Calculated properties

## trinickel boride (Pnma, #62), face: (1 0 1)
r2SCAN+rVV10 results
(101) surface energy (lowest-energy termination): 2.83 J/m²
work function of the most stable (101) termination: 4.80 eV

## CaCu2O4 (I41/a), face: (1 0 1)
r²SCAN results
(101) surface energy (lowest-energy termination): 1.32 J/m²

## Ti4WC5 (titanium tungsten carbide) (C2/m, #12), face: (1 0 1)
r²SCAN results
(101) surface energy (lowest-energy termination): 1.63 J/m²
work function of the most stable (101) termination: 3.90 eV